Calculated properties

Task: estimate the r2SCAN result for MoGa2BaS6 (Pc).
Answer: energy of formation -1.22 eV per atom

Task: estimate the r²SCAN+rVV10 result for Sc2BiF3 (Cmcm).
Answer: energy of formation -2.99 eV per atom

Q: What does r2SCAN give for ZnCoZr3 (Pnn2)?
A: The energy of formation is -0.14 eV per atom.

Q: What does r²SCAN+U give for Fe2OF4 (Amm2)?
A: The energy of formation is -2.35 eV per atom.

Task: estimate the r2SCAN result for CrPa2Si2 (Amm2).
Answer: energy of formation -0.43 eV per atom

Task: estimate the r2SCAN result for TaTi4 (P-1).
Answer: energy of formation 0.10 eV per atom

Task: estimate the r2SCAN result for Cu3Pd4Co (Im-3m).
Answer: energy of formation -0.10 eV per atom

Q: What does r²SCAN+rVV10 give for AlIn2AsP2 (P6_3mc)?
A: The energy of formation is -0.44 eV per atom.

Task: estimate the r2SCAN result for Au2Ca2O3 (Pmma).
Answer: energy of formation -1.79 eV per atom

Task: estimate the r²SCAN+rVV10 result for Hf4S5 (Cm).
Answer: energy of formation -1.77 eV per atom

Q: What does r²SCAN+U give for Li2Co2S3O12 (Pbcn)?
A: The energy of formation is -1.75 eV per atom.

Q: What does r2SCAN give for Ti2Mn3Fe (P63/mmc)?
A: The energy of formation is -0.10 eV per atom.

Q: What does HSE06 give for LiNbO3-type lead nickelate?
A: The energy of formation is -1.05 eV per atom.

Task: estimate the r²SCAN+rVV10 result for AlLiHO (Cm).
Answer: energy of formation -1.60 eV per atom

Task: estimate the HSE06 result for Sr5GeAs2 (Pnma).
Answer: energy of formation -0.97 eV per atom

Task: estimate the r²SCAN+rVV10 result for SnCu3BiS4 (P3m1).
Answer: energy of formation -0.28 eV per atom

Task: estimate the r2SCAN result for IrYLaO5 (C2/m).
Answer: energy of formation -2.67 eV per atom

Q: What does r²SCAN+rVV10 give for MoHf3As6 (P4/nmm)?
A: The energy of formation is -0.70 eV per atom.

Q: What does r²SCAN+rVV10 give for ZnCuMnP2 (Cm)?
A: The energy of formation is -0.27 eV per atom.

Q: What does r²SCAN+rVV10 give for lanthanum(III) telluride (Pnma) (spin polarization neglected)?
A: The energy of formation is -1.88 eV per atom.
Experiment gives La2Te3 (I-43d) a formation enthalpy of -187.5 kcal/mol (298 K).

Q: What does r2SCAN give for TiSc2SrS6 (C2/c)?
A: The energy of formation is -2.06 eV per atom.

Q: What does r2SCAN give for Zn4BeO5 (P21/c)?
A: The energy of formation is -1.85 eV per atom.

Task: estimate the r²SCAN+rVV10 result for phosphorus pentoxide (P2_1).
Answer: energy of formation -2.10 eV per atom
In experiments on P4O10 (hexagonal, R3c), the formation enthalpy is -2984 kJ/mol (298 K).

Q: What does r2SCAN give for Fe7Al27N34 (C222)?
A: The energy of formation is -1.29 eV per atom.

Task: estimate the r²SCAN+U result for Ni2CuO4 (C2/c).
Answer: energy of formation -0.89 eV per atom

Q: What does r2SCAN give for Al2MgSiO6 (C2)?
A: The energy of formation is -3.17 eV per atom.

Q: What does r2SCAN give for MnZn3PrN4 (P2_1/m)?
A: The energy of formation is -0.41 eV per atom.

Q: What does r²SCAN+rVV10 give for HfPdBi2Se6 (P-1)?
A: The energy of formation is -0.69 eV per atom.

Task: estimate the r2SCAN result for Au4Cu3Ni (P4/mmm).
Answer: energy of formation -0.01 eV per atom

Task: estimate the r²SCAN+rVV10 result for Ru2TiP3 (P2_1/c) (spin polarization neglected).
Answer: energy of formation -0.76 eV per atom

Q: What does r²SCAN+rVV10 give for Y3GeTaCl5 (P2_1/m)?
A: The energy of formation is -1.98 eV per atom.

Q: What does r²SCAN+U give for U2BaCs2O7 (I4/mmm)?
A: The energy of formation is -3.17 eV per atom.